r²SCAN run on cobalt aluminide (CoAl) in No. 221, in hydrostatic tension (remark: run without spin, though a magnetic state lies lower at the highest stress) finished: minimum Christoffel stiffness over all directions and polarisations (12% mean linear strain) = 28.3 GPa
r²SCAN run on indium arsenide (InAs) in No. 216, in compression along [111], other stresses relaxed (remark: past the first instability in r2SCAN) finished: effective elastic modulus of the slowest sound wave at a compressive strain of 20% = -5.6 GPa
r²SCAN run on ScN in Fm-3m, in shear on (001) along [110], other stresses relaxed finished: minimum acoustic wave modulus ρv_min² (14% shear strain) = 88.6 GPa, minimum acoustic wave modulus ρv_min² (17.5% shear strain) = 61.4 GPa
r²SCAN run on silica (SiO₂) in No. 92, α-cristobalite structure, in shear on (001) along [010], other stresses relaxed finished: minimum acoustic wave modulus ρv_min² (6.1% shear strain) = 25.5 GPa
r²SCAN run on gold (Au) in No. 225, in tension along [100], other stresses relaxed (remark: past the first instability in r2SCAN) finished: minimum acoustic wave modulus ρv_min² (7.5% strain in tension) = -0.9 GPa
r²SCAN run on nickel monoaluminide (NiAl) in No. 221, under a constant hydrostatic tension of 2 GPa, in shear on (110) along [001], other stresses relaxed, stress and strain counted from the hydrostatic state finished: minimum acoustic wave modulus ρv_min² (14% shear strain) = 15.7 GPa, minimum acoustic wave modulus ρv_min² (17.5% shear strain) = 6.0 GPa
r²SCAN run on ZrN in Fm-3m, under a constant hydrostatic pressure of 4 GPa, in tension along [111], other stresses relaxed, stress and strain counted from the hydrostatic state (remark: past the first instability in r2SCAN) finished: minimum acoustic wave modulus ρv_min² (22.5% strain in tension) = -8.4 GPa, minimum acoustic wave modulus ρv_min² (25% strain in tension) = -34.1 GPa, minimum acoustic wave modulus ρv_min² (37.5% strain in tension) = -127.5 GPa
r²SCAN run on ceria (CeO₂) in No. 225, fluorite-type structure, in tension along [100], other stresses relaxed (remark: run without spin, though a magnetic state lies lower at the highest stress; past the first instability in r2SCAN) finished: minimum acoustic wave modulus ρv_min² (7.5% strain in tension) = 20.0 GPa, minimum acoustic wave modulus ρv_min² (10% strain in tension) = 7.8 GPa, minimum acoustic wave modulus ρv_min² (15% strain in tension) = -16.2 GPa, minimum acoustic wave modulus ρv_min² (25% strain in tension) = -58.1 GPa, minimum acoustic wave modulus ρv_min² (37.5% strain in tension) = -93.6 GPa
r²SCAN run on Ag in Fm-3m, in shear on (111) along [-1-12], other stresses relaxed (remark: past the first instability in r2SCAN) finished: minimum acoustic wave modulus ρv_min² (14% shear strain) = -1.6 GPa, minimum acoustic wave modulus ρv_min² (21% shear strain) = -6.8 GPa
r²SCAN run on platinum dialuminide (PtAl₂) in No. 225, fluorite-type structure, under a constant hydrostatic tension of 2 GPa, in tension along [100], other stresses relaxed, stress and strain counted from the hydrostatic state finished: minimum acoustic wave modulus ρv_min² (7.5% strain in tension) = 11.9 GPa
r²SCAN run on IrAl₃ in No. 194, Na3As-type structure, in shear on (01-10) along [2-1-10], other stresses relaxed finished: minimum acoustic wave modulus ρv_min² (21% shear strain) = 0.7 GPa
r²SCAN run on tantalum carbide (TaC) in No. 225, in shear on (111) along [11-2], other stresses relaxed (remark: past the first instability in r2SCAN) finished: minimum acoustic wave modulus ρv_min² (14% shear strain) = 127.2 GPa, minimum acoustic wave modulus ρv_min² (17.5% shear strain) = 109.7 GPa, minimum acoustic wave modulus ρv_min² (28% shear strain) = 45.7 GPa, minimum acoustic wave modulus ρv_min² (42% shear strain) = -31.7 GPa
r²SCAN run on tantalum trialuminide (TaAl₃) in No. 139, D022 structure, in shear on (001) along [010], other stresses relaxed finished: minimum acoustic wave modulus ρv_min² (14% shear strain) = 46.1 GPa, minimum acoustic wave modulus ρv_min² (21% shear strain) = 19.6 GPa